Computed values

## Sr3Al2SnGe(100) surface in Imm2, 10.8 Å film
hybrid DFT (HSE06) results
density of states within about 0.2 eV of the Fermi level: 0.508 states/eV per atom

## Y3Ir2NiAl3 in P-62m
DFT (PBEsol) results
density of states within about 0.2 eV of the Fermi level: 0.617 states/eV per atom
shear modulus (Hill average): 42.14 GPa
Young's modulus (Hill average): 113.3 GPa
elastic constant C11: 164.2 GPa
elastic constant C12: 89.10 GPa
elastic constant C13: 107.4 GPa

## BaCaAu2 in Fm-3m, (110) surface, 10.7 Å film
DFT (r2SCAN) results
remark: doubtful
density of states within about 0.2 eV of the Fermi level: 0.664 states/eV per atom

## ScRhAu2 in I-4m2
r2SCAN+SOC results
density of states within about 0.2 eV of the Fermi level: 0.408 states/eV per atom
mean Fermi velocity: 4.941 10⁵ m/s

## PtAu3In2(100) surface in C2/m, 6.3 Å film
r2SCAN+SOC results
density of states within about 0.2 eV of the Fermi level: 0.310 states/eV per atom

## Rb2TiF5(010) surface in Immm, 6.3 Å film
DFT (LDA) results
density of states within about 0.2 eV of the Fermi level: 0.531 states/eV per atom
spin polarisation near the Fermi level: 89.18 %
largest spin moment on one atom: 0.843 μB

## Ti2Nb(001) surface in I4/mmm, 4.4 Å film
r2SCAN+SOC results
density of states within about 0.2 eV of the Fermi level: 1.937 states/eV per atom

## Ti4VPd3(110) surface in P4/mmm, 8.1 Å film
HSE12 results
density of states within about 0.2 eV of the Fermi level: 0.541 states/eV per atom

## Mg2Pt4Pd2B, (101)-cut slab, about 9 Å thick ({111} on the underlying cubic axes), with Hg for the outermost Mg
DFT (r2SCAN) results
remark: doubtful
density of states within about 0.2 eV of the Fermi level: 0.502 states/eV per atom

## Au8CuIn2(001) surface in Immm, 5.9 Å film
DFT (PBEsol) results
remark: doubtful
density of states within about 0.2 eV of the Fermi level: 0.295 states/eV per atom

## Sc2SiSe(001) surface in Cmcm, 3.7 Å film
r2SCAN+SOC results
density of states within about 0.2 eV of the Fermi level: 1.103 states/eV per atom

## Ti5In2Sb(100) surface in I4/mmm, 6.2 Å film
WC results
density of states within about 0.2 eV of the Fermi level: 1.298 states/eV per atom